{"compound": "tetragonal germanium dioxide", "system": "Y on the Ge site, charge +1, spin 1, about C2v symmetry, nucleus: Ge with 6 O at 1.88 to 1.92 Å, 4.3 Å from the atom with the most spin, mean of 4 alike", "method": "PBEsol on HSE06 geometries", "remark": "not a gapped ground state in this method", "⁷³Ge quadrupolar coupling constant [MHz]": 15.8, "integrated spin magnetization in the atom's Voronoi volume [electrons]": -0.001}